Computed values

quartz (SiO2) in P3221, No. 154, B incorporated on the Si sublattice next to a H interstitial defect, net magnetization 1 μB (q = -1), 0 μB (q = -2) / r2SCAN + one-dimensional multiphonon theory with HSE06 coupling (remark: one charge is never the lowest (negative U); it has rearranged away from the named sites; the pair isn't bound at some charges; one vibration describes it poorly; the repulsion is overstated; depends on where the coupling is taken; such values missed their lab check badly, and real capture can be far faster) / direct multiphonon-emission cross section for conduction-band electron capture at 300 K, q = -1: 9.2e-20 cm²
amorphous In-Ga-Zn oxide (In:Ga:Zn = 5:1:6), In atom (bonded to 5 O and 1 H; to 5 O without the defect; 2.36 Å from the defect) at an O vacancy holding two H (charge 0; as two H on metals; the missing O was bonded to 3 In; nearest metals In at 2.0 Å, In at 2.4 Å, In at 2.5 Å, In at 2.6 Å and In at 3.1 Å) / DFT (r2SCAN) (remark: not checked against measurements; a learned potential made the glass; includes a lasting rearrangement of the glass; with the core hole its sign may differ) / initial-state contribution to the In 1s binding energy shift from the average over In atoms in the defect-free film: 0.37 eV / initial-state contribution to the In 1s binding energy shift, referenced to the same atom with no defect present: 0.46 eV
single palladium adatom on suspended monolayer HfSe2 (1T polytype) without defects, saddle-point geometry for through-sheet diffusion / r2SCAN+rVV10 / out-of-plane distance from the center plane of the sheet: 0.11 Å / QB(Pd): -0.37 e / Hirshfeld magnetic moment of Pd: 0.00 Bohr magnetons / net spin magnetization: 0 Bohr magnetons / shortest palladium–selenium distance: 2.45 Å / shortest palladium–hafnium distance: 2.50 Å
freestanding (011)-oriented ZrO2 thin film 8 cation layers thick, cut from the ferroelectric orthorhombic Pca2_1 phase, polarization along c, 1 F⁻ adsorbed on the positive surface and 1 H⁺ on the negative surface per 38 Å² cell / r2SCAN on r2SCAN+rVV10 geometries (remark: not checked against measurements; sensitive to the arrangement of H) / vacuum level of the positively polarized surface relative to the negatively polarized surface: 2.39 eV
isolated Ga⁰–Rb⁰ atom pair, lowest state found, repulsive part of V(R), classical collision of moving Rb with stationary Ga, lab-frame projectile energy / scalar-relativistic r2SCAN (remark: not checked against measurements) / nuclear stopping cross-section Sn(E) at E = 223 eV: 468 eV Å² / nuclear stopping cross-section Sn(E) at E = 668 eV: 841 eV Å² / nuclear stopping cross-section Sn(E) at E = 2226 eV: 1540 eV Å² / nuclear stopping cross-section Sn(E) at E = 6677 eV: 2420 eV Å²
adsorbate-free Mo (110) facet, C atom (bonded to 3 H and N; one of 3 alike) of intact adsorbed NMe3, 0.89 nm⁻² coverage / r2SCAN+rVV10 / shortest C–H bond: 1.09 Å / C-H bond length (max): 1.10 Å / bonded C–N distance: 1.48 Å / height h above the top non-H atom of the adsorbate-free slab: 3.0 Å
missing Si atom close to the Si4O5N2/Si(001) heterointerface, 3.3 Å inside the Si as measured from interface 2, site with 4 bonds to Si, EF = 0 (VBM of Si), relative to elemental Si / hybrid DFT (HSE06) (remark: one site in one model; probably a metastable form; not converged with the cell's size; not checked against measurements) / formation energy of the defect with charge q = -1: 4.42 eV
TaCl5 adsorption complex on OH-covered amorphous HfO2, with 6.7 OH groups/nm², molecular adsorbate, areal density 0.84 nm⁻² / r2SCAN+rVV10 (remark: one small patch, and a learned potential made the glass; a bond of the surface opens) / sum of the net atomic Bader charges over the adsorbate: -0.29 e / adsorption-induced change in vacuum level, ΔE_vac: 1.67 eV
CO⁺ + FeBr2(CO)3 + 2e⁻ fragmentation channel of gas-phase FeBr2(CO)4 under electron impact / ωB97M-V//ωB97X-D3(BJ) (remark: not checked against measurements; a ground state's spin is unsure) / thermodynamic threshold (T = 0 K): 14.92 eV
β-Si3N4(10-10) with 4.5 NH2 and 4.5 NH per nm², band of the symmetric N-H stretch of hydrogen-bonded NH2 bonded to Si (6 modes per cell), 1.3 nm² cell / HSE06-D3(BJ) / average length of the stretching bonds: 1.015 Å
4H-polytype SiC, (000-1) surface with bilayer steps, remaining dangling bonds terminated by H, reaction CH3* + H* → CH4(g) (recombinative desorption) at an atom of a step's edge and the lower terrace's nearest (Si-CH3 and C-H), slab model with a 2.62 nm² lateral cell / transition-state theory on HSE06-D3(BJ)//r2SCAN+rVV10 (remark: r2SCAN+rVV10 missed its lab check on barriers; a state with two lone dangling bonds may have a lower, spin-polarized form) / base-10 logarithm of the barrier-crossing rate constant in s⁻¹ at 1100 °C: 1.9 / base-10 logarithm of the barrier-crossing rate constant in s⁻¹ at 1350 °C: 3.7 / base-10 logarithm of the barrier-crossing rate constant in s⁻¹ at 1600 °C: 5.0
ferroelectric LiNbO3 in R3c, No. 161, Zn incorporated on the Li sublattice / DD-RSH-CAM (remark: this method missed its lab check on levels) / zero-phonon transition energy for hole capture by the q = 0 defect: 5.27 eV / Franck-Condon shift dFC for capture of a hole by a center of charge 0: 0.99 eV / average phonon energy for hole capture in charge state 0: 92 meV / lower bound to the Huang-Rhys S factor for hole capture at a centre in charge state 0: 10.8 / classical NMP hole-capture barrier (initial charge state 0): 4.59 eV / photoluminescence peak energy for radiative recombination of a valence-band hole with the defect in charge state 0: 4.27 eV
loss of one H atom from adsorbed CH3N(CH2)NH2 to the Ru(0001) surface, leaving CH3N(CH)NH2* and H* / optB88-vdW//rev-vdW-DF2 (remark: not checked against measurements) / ΔE_rxn (species adsorbed separately): -0.09 eV
a-In–Ga–Zn–O with cation ratio In:Ga:Zn = 1:1:2, Zn atom (with a share of the trapped electrons; neighbours O at 1.93, 2.01 and 2.04 Å; nearest metal Zn at 2.47 Å; 2.51 Å from the defect) at interstitial H (charge -1; as a hydroxyl; nearest metals Ga at 2.3 Å, Zn at 2.4 Å, Zn at 2.5 Å, Ga at 2.6 Å and In at 2.8 Å) / HSE06 ΔSCF on r2SCAN geometries (remark: not checked against measurements; a learned potential made the glass; metals trap two of the electrons, and in HSE06 such forms are almost never as stable as charge +1; includes a lasting rearrangement of the glass; without the cell's charged background, about 0.2 eV higher per unit of positive charge) / ΔEB(Zn 2p) with respect to the pristine-film Zn average: -0.04 eV
a-In–Ga–Zn–O with cation ratio In:Ga:Zn = 2:2:1, In atom (bonded to 5 O; 3.25 Å from the defect) at interstitial H (charge -1; as a hydroxyl; nearest metals Ga at 2.3 Å, In at 2.7 Å, Ga at 2.9 Å, In at 2.9 Å and Ga at 2.9 Å) / HSE06 on r2SCAN geometries (remark: such values missed their lab check, which had only other elements; a learned potential made the glass; metals trap two of the electrons, and in HSE06 such forms are almost never as stable as charge +1; the sign means little, as η is near 1) / QCC C_Q for In-115: 153 MHz
gas-phase dissociative electron attachment e⁻ + MoCpH → MoH + Cp⁻ / B2GP-PLYP-D3(BJ)//ωB97X-D3(BJ) (remark: not checked against measurements; a ground state's spin is unsure) / thermodynamic threshold (T = 0 K): 1.51 eV
isolated Cr⁰–Nb⁰ atom pair, lowest-energy state found, zero impact parameter, as a function of c.m. collision energy / scalar-relativistic Hartree-Fock (remark: not checked against measurements) / distance of closest approach at 3000 eV: 0.4051 Å
InGaZnO4 in a low-density amorphous state at 4.75 g/cm³, O atom (bonded to 2 In and 1 Zn; 3.56 Å from the defect) at interstitial H (charge +1; as a hydroxyl; nearest metals In at 2.6 Å, In at 2.6 Å, In at 3.0 Å, Ga at 3.0 Å and Zn at 3.3 Å) / DFT (r2SCAN) (remark: such values missed their lab check; a learned potential made the glass) / ¹⁷O NMR quadrupolar coupling parameter C_Q: 4.91 MHz / quadrupolar asymmetry parameter ηQ: 0.19
Cu monomer on Co(0001) with a quarter of the first-layer atoms replaced by Ta / transition-state theory on r2SCAN+rVV10 with RPBE's prefactor (remark: not checked against measurements; the added element's arrangement is assumed) / adatom hop rate per path along the easy diffusion direction at 25 °C: 9900 s⁻¹ / adatom hop rate per path along the easy diffusion direction at 100 °C: 460000 s⁻¹ / adatom hop rate per path along the easy diffusion direction at 250 °C: 3.7e+07 s⁻¹ / adatom hop rate per path along the easy diffusion direction at 400 °C: 4.1e+08 s⁻¹
nickel (100) surface, bare before adsorption, with 16.7 × 10¹⁴ S atoms/cm² adsorbed, reaction S(g) → S(surface), periodic surface cell, 0.96 nm² in area / RPBE//r2SCAN+rVV10 (remark: r2SCAN+rVV10 missed its lab check; a rebuilt layer, which a real surface needn't reach; its electronic state is in doubt) / avg. reaction energy, zero to current coverage: -4.00 eV
RuO4 on bare TiO2 anatase (101), molecular adsorbate, areal density 0.86 nm⁻² / r2SCAN+rVV10 / slab deformation energy: 0.12 eV / distortion energy of the adsorbate, E_dist,ads: 0.02 eV / interaction energy between the distorted adsorbate and distorted surface: -0.98 eV / nonlocal dispersion component of E_ads: -0.31 eV / ZPE change on adsorption: 0.02 eV / highest harmonic vibrational frequency of the adsorbate: 993 cm-1
first intermediate in the aqueous cleavage of the Si-N bond of SiF3-NHSiH3 (a cluster model of silicon nitride) by NH2OH (by its O), 3 further explicit waters, etchant at 1 mol/L, associative path; at this point: adduct / ωB97M-V/SMD//B3LYP-D4 / Wiberg bond index of the Si–N bond to the leaving group: 0.81 / IAO atomic charge at the Si centre: 1.98 e / IAO atomic charge on the departing N atom: -1.20 e / Wiberg bond index of the newly formed Si–O bond: 0.37
the reaction AlH2* → AlH* + H* on Al/Rh-terminated RhAl(110) / rev-vdW-DF2 (remark: this method missed its lab check) / activation energy (Ea) relative to the adsorbed reactant state: 0.04 eV
normal Si-O bond near the interface of a-HfO2 on a-SiO2, 1.3 Å into the amorphous SiO2 from interface 1, total charge 0, reaction: Si-O + a free H atom → Si• + H-O / r2SCAN+rVV10 (remark: one path at one site in one model; the bonds that change differ from those named; the path may cross electronic states; an end point may not be fully relaxed; more than one step, with one saddle converged; not checked against measurements) / forward reaction barrier: 1.95 eV
gas-phase dissociative electron attachment e⁻ + Si2H5(NiPr2) → SiH3SiH2N(CH(CH3)2)CHCH3⁻ (rearranged) + CH3, parent molecule: (diisopropylamino)disilane / CCSD(T)//ωB97X-D3(BJ) (remark: not checked against measurements) / thermodynamic threshold (T = 0 K): 2.13 eV
Al/Sc-terminated Al3Sc(111) surface with adsorbed Al(N(CH3)2)2Cl / rev-vdW-DF2 (remark: this method missed its lab check on binding energies) / free energy of adsorption with harmonic vibrational contributions at 200 °C and 10 Pa: -0.60 eV / free energy of adsorption with harmonic vibrational contributions at 300 °C and 10 Pa: -0.29 eV / free energy of adsorption with harmonic vibrational contributions at 400 °C and 10 Pa: 0.02 eV
a-In–Ga–Zn–O with cation ratio In:Ga:Zn = 3:1:1, O atom (bonded to 1 In and 2 Ga; to 2 In and 2 Ga without the defect; 2.61 Å from the defect) at an O vacancy holding two H (charge +2; as one H on metal and a hydroxyl; the missing O was bonded to 1 In and 3 Zn; nearest metals In at 2.0 Å, Zn at 2.1 Å, Zn at 2.3 Å, Zn at 2.8 Å and Zn at 3.1 Å) / DFT (r2SCAN) (remark: not checked against measurements; a learned potential made the glass; without the cell's charged background, about 0.2 eV higher per unit of positive charge; with the core hole its sign may differ) / initial-state contribution to the O 1s binding energy shift from the average over O atoms in the defect-free film: 0.01 eV / initial-state contribution to the O 1s binding energy shift, referenced to the same atom with no defect present: 0.09 eV
non-crystalline In-Zn oxide of metal composition In:Zn = 1:1, O atom (bonded to 2 In and 1 Zn; to 3 In and 1 Zn without the defect; 3.39 Å from the defect) at an O vacancy (charge 0; the missing O was bonded to 3 In and 1 Zn; nearest metals Zn at 1.8 Å, In at 2.0 Å, In at 2.5 Å, In at 2.7 Å and Zn at 2.8 Å) / LAK on r2SCAN geometries (remark: such values missed their lab check; a learned potential made the glass) / ¹⁷O NMR quadrupolar coupling parameter C_Q: 2.97 MHz
gas-phase dissociation SnCl3(acac)⁻ → SnCl2(acac)⁻ + Cl, acac: acetylacetonato / ωB97M-V//ωB97X-D3(BJ) (remark: not checked against measurements) / dissociation energy D_0: 2.08 eV
clean C54 TiSi2(001) surface, C atom (bonded to 2 F and C, and to Si of the surface) of intact adsorbed hexafluorobutadiene, 0.64 nm⁻² coverage / RPBE ΔSCF on r2SCAN+rVV10 geometries (remark: its lab check passed, but had no case like this; the thin slab distorts; the surface is metastable, as it has a lower form; at best metastable, as a reacted form is lower) / carbon 1s electron binding energy below the Fermi level after calibration against a single experimental peak: 288.11 eV
the aqueous equilibrium [Ru(NH2OH)(H2O)5]²⁺ ⇌ [Ru(NH2OH)(OH)(H2O)4]⁺ + H⁺, ligand, in any protonation state: hydroxylamine / ωB97M-V/C-PCM//B3LYP-D4 with no outer waters and a literature proton hydration energy (remark: the same calculation in ωB97M-V/SMD missed its lab check) / dissociation constant (pKa, 25 °C): 4.6
wurtzite Al0.67Sc0.33N with Ca on 6.25% of the cation sites and compensating vacancies on 2.08% of the N sites, stress-free, one quasi-random Al29Sc16Ca3N47 cell, uniform polarization reversal through the layered hexagonal structure / DFT (r2SCAN) (remark: not checked against measurements) / ΔEsw (switching barrier): 79.1 meV per formula unit / energy of the switched state referenced to the as-built state, dopants staying on the same sites: 25.1 meV per formula unit / half of the polarisation reversal 2P_s along the c-axis: 94.5 μC/cm²